Calculated properties

monoclinic P21/c Hf0.5Zr0.5O2 co-doped with Ba (6.25%) and W (6.25%) on the cation sublattice, fully relaxed, single Hf14Zr14Ba2W2O64 SQS by r2SCAN+rVV10 => effective coordination number of Ba 6.6, mean Ba bond length 2.511 Å, effective coordination number of Hf 6.2, mean Hf bond length 2.108 Å, effective coordination number of Zr 6.3, mean Zr bond length 2.134 Å